Computed values

| compound | symmetry | case | method | result |
|---|---|---|---|---|
| BaLuCuTe$_3$ | Cmcm, #63 | - | r2SCAN+rVV10 | heat of formation -1.42 eV atom⁻¹ |
| MgPtH$_6$ | Fm$\bar{3}$m, #225 | - | hybrid DFT (HSE06) | calculated minimum direct band gap 4.22 eV |
| Li5Ni3O8 | Cm | - | DFT (r2SCAN) | total magnetic moment per atom 0.00 μB per atom |
| HgMnS$_2$ | R3m, #160 | - | DFT (r2SCAN) | total magnetic moment per atom 0.00 μB per atom |
| Pt2SnSb | P-6m2 | - | DFT (r2SCAN) | volume 20.5 Å3/atom |
| Cs$_2$Mn$_3$Te$_4$ | Ibam, #72 | - | a test of r2SCAN+rVV10's magnetic order (no splitting calculated) | HSE06-calculated average altermagnetic (AM) splitting of opposite-spin bands 0.000 eV |
| Ba2AgBSe4 | C222 | - | r2SCAN+rVV10 | volume 25.2 Å3/atom |
| NiTi$_3$N$_4$ | P2$_1$/m, #11 | - | DFT (r2SCAN) | volume 10.4 Å3/atom |
| YFe$_2$Si$_2$ | I4/mmm, #139 | spin-restricted | DFT (r2SCAN) | calculated density 5.78 g/cm^3; E$_{coh}$ per atom 5.05 eV atom⁻¹; DOS at E$_F$ 0.70 per eV per atom |
| Gd2PtAs2 | P63/mmc | - | DFT (r2SCAN) | total magnetic moment per atom 0.00 μB per atom |
| Hf9Os3AlSi | P63/mmc | - | DFT (r2SCAN) | calculated energy band gap 0.00 eV |
| Li$_5$Mg$_3$MoO$_8$F | R3, #146 | - | DFT (r2SCAN) | shear modulus G 70 GPa; elastic modulus (E) 171 GPa |
| potassium tetrafluorobromate | P4/mmm, #123 | - | PBE0 | calculated minimum direct band gap 5.76 eV; calculated density 2.71 g/cm^3; E$_{hull}$ (compound itself excluded from the hull) 28 meV atom⁻¹ |
| BaCdOS | Pnma, #62 | - | DFT (r2SCAN) | calculated density 5.06 g/cm^3; E$_{hull}$ (compound itself excluded from the hull) 26 meV atom⁻¹; E$_{coh}$ per atom 4.09 eV atom⁻¹ |
| NdSmO$_3$ | Cmc2$_1$, #36 | compare: mixture | RPBE against the same mixture | ΔE$_{RPBE}$ vs. competing-phase mixture 63 meV atom⁻¹ |
| RhTe$_6$Br$_3$ | R$\bar{3}$c, #167 | - | DFT-PBE | volume 35.2 Å3/atom |
| vanadium oxydibromide | Imm2, #44 | - | r2SCAN+rVV10 | spin-spiral energy gain over the lowest collinear state 0.0 meV per magnetic atom; spin rotation per unit length along the spiral propagation direction 0 ° per nm; canting angle from collinear alignment of the spin spiral's closest spins that rotate relative to each other 0.00 deg; proportion of the spin-twist energy penalty cancelled by competing interactions 100 % |
| lithium disulfide | I4/mcm, #140 | - | r2SCANh | calculated energy band gap 2.54 eV |
| Li2Lu2FeO5 | Cm | - | r2SCAN+U | max. atomic moment 3.39 μB; volume magnetization μ$_{0M}$ 0.00 T; energy advantage of parallel spin alignment over the best alternative arrangement -20 meV per magnetic atom |
| AgP$_4$I | P$\bar{1}$, #2 | - | DFT (r2SCAN) | calculated density 4.06 g/cm^3; E$_{coh}$ per atom 3.03 eV atom⁻¹ |
| CaIrAl4Si2 | P4/mmm | - | DFT (r2SCAN) | calculated density 4.58 g/cm^3; E$_{hull}$ (compound itself excluded from the hull) -35 meV atom⁻¹; E$_{coh}$ per atom 4.71 eV atom⁻¹; DOS at E$_F$ 0.18 per eV per atom |
| PdCuBe$_2$ | Fm$\bar{3}$m, #225 | - | DFT (r2SCAN) | total magnetic moment per atom 0.00 μB per atom |
| KNi2BeAs | I4/mmm | - | r2SCAN+rVV10 | total magnetic moment per atom 0.12 μB per atom |
| CsLaHgS3 | Cmcm | start: HSE06 | derived from G0W0@HSE06 | G0W0 correction to the HSE06 band gap 0.58 eV |
| Mg$_2$CdBi$_2$ | P3m1, #156 | - | DFT (r2SCAN) | heat of formation -0.20 eV atom⁻¹ |
| Rb$_2$AgFeCl$_6$ | Fm$\bar{3}$m, #225 | - | hybrid DFT (HSE06) | total magnetic moment per atom 0.00 μB per atom |
| K$_2$Mn(SeO$_3$)$_2$ | R$\bar{3}$m, #166 | - | r2SCAN+U | total magnetic moment per atom 0.00 μB per atom |
| Ti2Be4B2C3 | R-3m | - | r2SCAN+rVV10 | calculated density 3.64 g/cm^3; E$_{hull}$ (compound itself excluded from the hull) 41 meV atom⁻¹; E$_{coh}$ per atom 6.17 eV atom⁻¹; DOS at E$_F$ 0.14 per eV per atom |
| Li$_2$BeC | P6$_3$/mmc, #194 | - | r2SCAN+rVV10 | total magnetic moment per atom 0.00 μB per atom |
| CsNiSn2O6 | C2/m | - | DFT (r2SCAN) | calculated density 4.90 g/cm^3; E$_{hull}$ (compound itself excluded from the hull) 26 meV atom⁻¹; E$_{coh}$ per atom 4.52 eV atom⁻¹ |
| gallium ferrite | P6$_3$/mmc, #194 | - | r2SCAN+U | heat of formation -1.82 eV atom⁻¹ |
| Mg$_2$CrV$_2$O$_6$ | C2, #5 | - | r2SCAN+rVV10 | total magnetic moment per atom 0.18 μB per atom |